Calculations on an In atom (with a share of the trapped electrons; neighbours O at 2.17, 2.19, 2.20 and 2.42 Å; nearest metal Ga at 3.16 Å; 1.92 Å from the defect) at an O vacancy (charge 0; the missing O was bonded to 1 In, 1 Ga and 1 Zn; nearest metals In at 1.9 Å, Zn at 2.0 Å, Ga at 2.0 Å, Zn at 3.2 Å and Zn at 3.3 Å) in a-InGaZnO (In:Ga:Zn = 1:1:4) with r²SCAN (remark: a learned potential made the glass; it may ionize in a larger cell) yield a gain ΔN_s in sphere-integrated s-state occupation, referenced to the same atom in the defect-free system of 0.17. Calculations on tris(cyclopentadienyl)lanthanum adsorbed on amorphous Si3N4 with 4.3×10¹⁴ cm⁻² NH2 and 4.3×10¹⁴ cm⁻² NH (surface cell area 1.16 nm², p = 10 Pa) with transition-state theory on rev-vdW-DF2//r²SCAN+rVV10 (remark: not checked against measurements; one patch of a glass that a learned potential made; the slab has a lower form) yield a log10 of the equilibrium fractional coverage of the molecular (non-dissociated) precursor state at 250 °C, ignoring its reactions of -2.2. With detailed balance with unit sticking on r²SCAN+rVV10//rev-vdW-DF2, we obtain for CpH adsorbed on Ru(10-11) (remark: the same calculation in rev-vdW-DF2 missed its lab check on binding energies; some starts fell apart, so it may be short-lived) a log10 of the desorption rate constant in s⁻¹ at 200 °C of -15.6, a log10 of the desorption rate constant in s⁻¹ at 300 °C of -9.7 and a log10 of the desorption rate constant in s⁻¹ at 400 °C of -5.6. Calculations on a Zn atom (bonded to 5 O; 3.75 Å from the defect) at an O vacancy (charge +2; the missing O was bonded to 3 In; nearest metals In at 2.3 Å, In at 2.6 Å, In at 2.6 Å, Zn at 2.9 Å and In at 2.9 Å) in amorphous In-Ga-Zn oxide (In:Ga:Zn = 5:1:3) with LAK on r²SCAN geometries (remark: such values missed their lab check; a learned potential made the glass) yield a C_Q (e²qQ/h) of ⁶⁷Zn of 16.0 MHz. With TASK, we obtain for a C dangling bond (backed by three Si, a C adatom over a second-layer C) with N in place of the C near the interface of SiO2 on the polar faces of 4H-SiC (0.4 Å into a-SiO2 from interface 1 (a-SiO2 on Si-face (0001) 4H-SiC)) (remark: one site in one model; the same calculation in HSE06 missed its lab check) a +2/+1 CTL referenced to the 4H-SiC VBM of 0.19 eV. Calculations on an H atom (neighbours Zn at 1.94 Å (which has 4 O); nearest O at 2.18 and 2.59 Å) with the most spin in its sphere at interstitial H (charge 0; as H on metal; nearest metals Zn at 1.9 Å, Ga at 2.7 Å, Ga at 3.0 Å, Ga at 3.2 Å and Zn at 3.4 Å) in a-InGaZnO (In:Ga:Zn = 1:2:1) with LAK on r²SCAN geometries (remark: a learned potential made the glass; the structure isn't a minimum in HSE06; this form is never the stable one in HSE06) yield an atomic s spin population ρ_s in the PAW sphere of 0.304 electrons. Calculations on interstitial O in a bcc Mo Σ27 (1 -4 1)/(-11 -4 5) asymmetric GB with 35.4° misorientation (number 64 of 87 candidate sites, most stable first, ranked by a machine-learned force field, solute areal density 0.79 nm⁻²) with PBEsol (remark: not checked against measurements; the solute changed the boundary's structure) yield a segregation energy relative to the most stable bulk Mo site (negative = bound) of -1.42 eV. Calculations on an ordinary bond between two As atoms in the near-interface region of Al2O3 on (001)-oriented, As-terminated In0.5Ga0.5As (1.2 Å into the In0.5Ga0.5As from interface 1, the upper As-terminated (001) face of In0.5Ga0.5As against Al2O3, total charge 0, reaction: among the atoms of As-As + HF, a step that breaks As-As, Al-O and F-H and forms As-As, As-H, Al-F and Al-F) with RPBE + transition-state theory with a kT/h prefactor (remark: one path at one site in one model; a more direct path may be much lower; an end point may not be fully relaxed; the path dips below its start; not checked against measurements) yield a log10(k_f/s⁻¹) with zero-point energy correction at 125 °C of 9.6 and a log10(k_f/s⁻¹) with zero-point energy correction at 400 °C of 11.2. Calculations on an O atom (bonded to 2 In and 1 Ga; 3.48 Å from the defect) at interstitial H (charge -1; as H on metal; nearest metals In at 1.8 Å, Ga at 2.8 Å, In at 3.1 Å, In at 3.1 Å and Zn at 3.2 Å) in amorphous InGaZnO4 of low density (4.75 g/cm³) with r²SCAN (remark: such values missed their lab check; a learned potential made the glass; usually not the lowest form at this charge) yield a ¹⁷O quadrupole coupling C_Q (eQV_zz/h) of 3.21 MHz and a quadrupole asymmetry parameter η of 0.51. With RPBE on rescaled r²SCAN geometries, we obtain for a free-standing 1.17 nm thick (110) film of Ta (Im-3m) (5 atomic layers, with 6.5 N atoms/nm² adsorbed in an ordered layer on the top face, 300 K, current along [001]) (remark: not checked against measurements) a ballistic-limit G/W of 20.3 G₀/nm, a ballistic electrical conductance divided by cross-section area of 1.34 ×10¹⁵ S/m², a ballistic G/A as a fraction of the bulk value of 0.767, an electrical conductivity normalized to the bulk value for the same constant relaxation time of 0.607 and a ballistic conductance relative to the clean film along the same crystal direction of 0.874. Calculations on single Mg atom on free-standing graphene with a six-atom vacancy (one ring removed) whose 6 edge atoms are each terminated by one H (at its landing site) with r²SCAN+rVV10 (remark: this method missed its lab check) yield an absolute out-of-plane displacement from the sheet mid-plane of 2.86 Å. Calculations on interstitial H (H_i) in monoclinic hafnium oxide (P21/c) (spin state with total moment 0 μB for defect charge +1 and 1 μB for defect charge 0, metastable form of the defect at charge 0) with r²SCAN (remark: one charge is never the lowest (negative U); one charge would lose its carrier to a band; from an extrapolated curve; such barriers missed their lab check, and real ones can be far lower) yield a classical electron capture barrier at charge +1 from the configuration coordinate diagram of 0.16 eV and an electron capture barrier from Marcus theory (initial charge state +1) of 0.18 eV. Calculations on cleavage of the ZrCl2–OH bond in gas-phase ZrCl2(OH) with B2GP-PLYP-D3(BJ)//ωB97X-D3(BJ) (remark: not checked against measurements) yield a ΔE_diss(0 K) of 5.72 eV. With LDA, we obtain for rutile-type TiO2 with 2 substitutional Ga on the Ti sublattice and 1 vacancy on the O sublattice per 8-formula-unit cell (epitaxial (110) film at a biaxial strain of 0%, most stable of the arrangements tested, Cm phase, in the ideal rutile frame with a ≤ b) (remark: not checked against measurements; functionals disagree on whether it's polar; for one orientation of the dopants; undoped rutile TiO2 comes out much too soft; includes local shifts around the defects) an average a-axis polar displacement of titanium atoms of 0.058 Å, a mean polar displacement Δ_Ti along b of 0.058 Å, a polar displacement parallel to c averaged over titanium sites of 0.071 Å and a formal-charge ionic polarization of 12.1 μC cm⁻². With HSE06, we obtain for Al on In's site in wurtzite InN (P63mc) a nearest-neighbour distance d_NN of Al (neighbour: N), charge 0 of 1.94 Å and an Al off-site displacement, q = 0 of 0.01 Å. With rev-vdW-DF2, we obtain for the splitting of adsorbed SiH into hydrogen and silicon adatoms on the CoSi(100) face with a mixed cobalt and silicon termination a d_TS(Si-H), breaking bond of 2.17 Å, a rigid-slab imaginary frequency at the first-order saddle point, given as a positive number of 153 1/cm, a net Bader charge of the adsorbate at the transition state of 0.07 e and a ΔZPE‡ (forward) of -0.03 eV.